Within r²SCAN+rVV10, harmonic, Na2N (#129) is found to have a lowest r2SCAN phonon frequency at zone-boundary points q = G/2 (negative if imaginary) of 12 1/cm, a highest Γ-point phonon frequency without LO-TO splitting (r2SCAN) of 1806 1/cm, a lowest Γ-point optical phonon frequency (r2SCAN, negative if imaginary) of 26 1/cm and a highest frequency in the r²SCAN phonon dispersion of 1806 1/cm. Cu2HgSnTe3S (#8) was studied in r²SCAN+rVV10, harmonic, where its lowest r2SCAN phonon frequency at zone-boundary points q = G/2 (negative if imaginary) equals 24 1/cm, its highest Γ-point phonon frequency without LO-TO splitting (r2SCAN) equals 296 1/cm, its lowest Γ-point optical phonon frequency (r2SCAN, negative if imaginary) equals 34 1/cm, its centre of gravity of the r²SCAN vibrational density of states equals 127 1/cm, its DFT-r2SCAN zero point energy equals 23.6 meV per atom and its high-to-low edge ratio of the lowest-lying vibrational band gap at the r2SCAN level (1 if no gap opens) equals 1.06. Within r²SCAN+rVV10, harmonic, HgCd2Te2Se (#36) is found to have a lowest r2SCAN phonon frequency at zone-boundary points q = G/2 (negative if imaginary) of 19 1/cm, a highest Γ-point phonon frequency without LO-TO splitting (r2SCAN) of 185 1/cm, a lowest Γ-point optical phonon frequency (r2SCAN, negative if imaginary) of 20 1/cm, a centre of gravity of the r²SCAN vibrational density of states of 101 1/cm, a DFT-r2SCAN zero point energy of 18.9 meV per atom and a high-to-low edge ratio of the lowest-lying vibrational band gap at the r2SCAN level (1 if no gap opens) of 1.15.